Simulation summary

transition-state theory on r²SCAN+rVV10 predicts that the reaction Hf(OtBu)4 → Hf(OtBu)3* + OtBu* (Hf(OtBu)4 = tetrakis(tert-butoxo)hafnium) at a full inhibitor layer of aniline (bound by aniline → C6H6N* + ½ H2; 1.9 per nm²), less one molecule per cell, on clean Ru(0001) surface (surface cell area 1.57 nm², p = 10 Pa) (remark: not checked against measurements; with estimated vibrations) has an Arrhenius activation energy referenced to the adsorbed state at 250 °C of 0.63 eV, a log10 of the prefactor of the reaction from the adsorbed state in s⁻¹ at 250 °C of 13.1, a log10(k/s⁻¹) from the adsorbed state at 250 °C of 7.0, a lg(k$_{rev}$/s⁻¹), T = 250 °C of 5.7 and a base-10 logarithm of the per-site forward rate in s⁻¹ at 250 °C, assuming no reverse reaction of 4.0.

transition-state theory on HSE06-D3(BJ)//r²SCAN+rVV10 predicts that the reaction N-H* + Ru(EtCp)2 → N-Ru(EtCp)* + EtCpH (Ru(EtCp)2 = bis(ethylcyclopentadienyl)ruthenium) on NH$_{2}$/NH-terminated amorphous Si$_{3}$N$_{4}$ (4.3 NH$_{2}$/nm², 4.3 NH/nm²) (surface cell area 1.16 nm², p = 10 Pa) (remark: r2SCAN+rVV10 missed its lab check on sticking probabilities; a higher saddle may lie on the way; a lower path may exist; crowded by its periodic images; its edge-sharing tetrahedra may be unusually reactive; one patch of a glass that a learned potential made; the slab has a lower form) has an Arrhenius activation energy referenced to the adsorbed state at 250 °C of 2.59 eV and a log10(k/s⁻¹) from the adsorbed state at 250 °C of -12.7.

transition-state theory on rev-vdW-DF2//r²SCAN+rVV10 gives the reaction Mo(PhEt)2 → C16H19Mo* + H* (by C-H scission; Mo(PhEt)2 = bis(ethylbenzene)molybdenum) at a full inhibitor layer of ethanol (bound by EtOH → C2H5O* + ½ H2; 6.7 per nm²) on clean W(110) surface (surface cell area 1.48 nm², p = 10 Pa) (remark: not checked against measurements; an unconfirmed saddle; with estimated vibrations) an Arrhenius activation energy referenced to the adsorbed state at 250 °C of 2.24 eV, a log10(k/s⁻¹) from the adsorbed state at 250 °C of -9.9, a lg(k$_{rev}$/s⁻¹), T = 250 °C of 4.7 and a log10 of the reaction probability per surface collision at 250 °C of -23.3.

transition-state theory on HSE06-D3(BJ)//r²SCAN+rVV10 predicts that the reaction [C2H3O2]* + HfCl4 → Cl* + [C2H3O2]HfCl3* at a full inhibitor layer of acetic acid (bound by AcOH + OH* → C2H3O2* + H2O; 5.4 per nm²) on amorphous Al$_{2}$O$_{3}$ film surface with an areal OH density of 7.2/nm² (surface cell area 1.11 nm², p = 10 Pa) (remark: not checked against measurements; one patch of a glass that a learned potential made; the reference layer relaxed to a lower form; the slab has a lower form; with estimated vibrations) has an Arrhenius activation energy referenced to the adsorbed state at 250 °C of 2.19 eV, a log10(k/s⁻¹) from the adsorbed state at 250 °C of -8.0, a lg(k$_{rev}$/s⁻¹), T = 250 °C of 12.6 and a base-10 logarithm of the per-site forward rate in s⁻¹ at 250 °C, assuming no reverse reaction of -8.0.

transition-state theory on HSE06-D3(BJ)//r²SCAN+rVV10 predicts that the reaction [C4H9O3P]H* + HfCl4 → [C4H9O3P]HfCl3* + HCl at a full inhibitor layer of butylphosphonic acid (bound by BuPO3H2 + OH* → PC4H10O3* + H2O; 3.4 per nm²), less one molecule per cell, on amorphous SiO$_{2}$ film surface with an areal OH density of 4.1/nm² (surface cell area 1.45 nm², p = 10 Pa) (remark: not checked against measurements; from a constrained structure, not a true saddle; one patch of a glass that a learned potential made; the constraint may raise the top; the products lie above the transition state; the slab has a lower form; with estimated vibrations) has an Arrhenius activation energy referenced to the adsorbed state at 250 °C of 0.54 eV, a log10(k/s⁻¹) from the adsorbed state at 250 °C of 7.9 and a log10 of the reaction probability per surface collision at 250 °C of 0.0.

transition-state theory on rev-vdW-DF2//r²SCAN+rVV10 predicts that the reaction C5H7O2* + H2 → Hacac + H* at a full inhibitor layer of acetylacetone (enol) (bound by Hacac + OH* → C5H7O2* + H2O; 3.1 per nm²) on amorphous Ta$_{2}$O$_{5}$ film surface with an areal OH density of 4.7/nm² (surface cell area 1.27 nm², p = 10 Pa) (remark: r2SCAN+rVV10 missed its lab check on layers' densities and losses; one patch of a glass that a learned potential made; the slab has a lower form) has an Arrhenius activation energy referenced to the adsorbed state at 250 °C of 1.17 eV, a log10(k/s⁻¹) from the adsorbed state at 250 °C of -1.0, a −k$_{B}$ d ln k$_{des}$/d(1/T) of the gaseous product at 250 °C of 0.78 eV, a base-10 logarithm of the product desorption rate constant in s⁻¹ at 250 °C of 11.6 and a log10 of the reaction probability per surface collision at 250 °C of -15.1.

transition-state theory on optB88-vdW//r²SCAN+rVV10 predicts that the reaction BuSH → SBu* + H* (by S-H scission, opening one of the surface's Si-Si bonds; BuSH = butanethiol) on H-terminated Si(100)-(2×1), one H per surface dimer atom (surface cell area 1.18 nm², p = 10 Pa) (remark: r2SCAN+rVV10 missed its lab check on sticking probabilities) has an Arrhenius activation energy referenced to the adsorbed state at 250 °C of 1.31 eV, a log10(k/s⁻¹) from the adsorbed state at 250 °C of -0.4, a lg(k$_{rev}$/s⁻¹), T = 250 °C of -4.6 and a log10 of the reaction probability per surface collision at 250 °C of -13.1.

transition-state theory on optB88-vdW//r²SCAN+rVV10 predicts that the reaction C5H7O2* + H2 → Hacac + H* at a full inhibitor layer of acetylacetone (enol) (bound by Hacac + OH* → C5H7O2* + H2O; 2.8 per nm²) on wurtzite CoO(0001) with 5.7 bridging OH per nm² (a model of cobalt's native oxide) (1.40 nm² cell, gas at 10 Pa) (remark: r2SCAN+rVV10 missed its lab check on layers' densities and losses; a higher saddle may lie on the way; this method nearly closes the oxide's gap) has an Arrhenius activation energy referenced to the adsorbed state at 250 °C of 1.25 eV, a log10(k/s⁻¹) from the adsorbed state at 250 °C of -0.3, a lg(k$_{rev}$/s⁻¹), T = 250 °C of 12.0 and a log10 of the reaction probability per surface collision at 250 °C of -14.3.

transition-state theory on rev-vdW-DF2//r²SCAN+rVV10 gives the reaction SiMe2(nBu)(NMe2) → C8H20NSi* + H* (by C-H scission, on the surface's metal atoms; SiMe2(nBu)(NMe2) = butyl(dimethylamino)dimethylsilane) on bare TiN(100) (1.16 nm² cell, gas at 10 Pa) (remark: this method missed its lab check on sticking probabilities; crowded by its periodic images) an Arrhenius activation energy referenced to the adsorbed state at 250 °C of 1.38 eV, a log10(k/s⁻¹) from the adsorbed state at 250 °C of -1.0, a lg(k$_{rev}$/s⁻¹), T = 250 °C of 2.5 and a log10 of the reaction probability per surface collision at 250 °C of -10.3.

transition-state theory on r²SCAN+rVV10 predicts that the reaction O-H* + MoO2Cl2 → O-MoO2Cl* + HCl at a full inhibitor layer of aniline (bound by aniline + OH* → C6H6N* + H2O; 4.2 per nm²) on amorphous HfO$_{2}$ film surface with an areal OH density of 6.7/nm² (surface cell area 1.19 nm², p = 10 Pa) (remark: not checked against measurements; an unconfirmed saddle; one patch of a glass that a learned potential made; with estimated vibrations) has an Arrhenius activation energy referenced to the adsorbed state at 400 °C of 0.43 eV, a log10 of the prefactor of the reaction from the adsorbed state in s⁻¹ at 400 °C of 10.7, a log10(k/s⁻¹) from the adsorbed state at 400 °C of 7.4 and a log10 of the reaction probability per surface collision at 400 °C of -6.3.

transition-state theory on r²SCAN+rVV10 gives the reaction RuO4 → RuO3* + O* at a full inhibitor layer of iodoethane (bound by EtI → C2H5* + I*; 2.7 per nm²), less one molecule per cell, on bare Cu(111) (1.48 nm² cell, gas at 10 Pa) (remark: not checked against measurements; with estimated vibrations) an Arrhenius activation energy referenced to the adsorbed state at 250 °C of 0.73 eV, a log10 of the prefactor of the reaction from the adsorbed state in s⁻¹ at 250 °C of 13.2, a log10(k/s⁻¹) from the adsorbed state at 250 °C of 6.2, a lg(k$_{rev}$/s⁻¹), T = 250 °C of 10.6 and a base-10 logarithm of the per-site forward rate in s⁻¹ at 250 °C, assuming no reverse reaction of 4.2.

transition-state theory on optB88-vdW//r²SCAN+rVV10 gives the reaction O-H* + Hf(NMe2)4 → O-Hf(NMe2)3* + HNMe2 (Hf(NMe2)4 = tetrakis(dimethylamido)hafnium) at a full inhibitor layer of trimethoxy(propyl)silane (bound by Si(nPr)(OMe)3 + H* → SiC5H13O2* + CH4O; 2.0 per nm²), less one molecule per cell, on amorphous TiO$_{2}$ film surface with an areal OH density of 4.1/nm² (surface cell area 1.46 nm², p = 10 Pa) (remark: not checked against measurements; from a constrained structure, not a true saddle; one patch of a glass that a learned potential made; with estimated vibrations) an Arrhenius activation energy referenced to the adsorbed state at 250 °C of 0.14 eV, a log10(k/s⁻¹) from the adsorbed state at 250 °C of 7.9, a lg(k$_{rev}$/s⁻¹), T = 250 °C of 1.6 and a log10 of the reaction probability per surface collision at 250 °C of -0.4.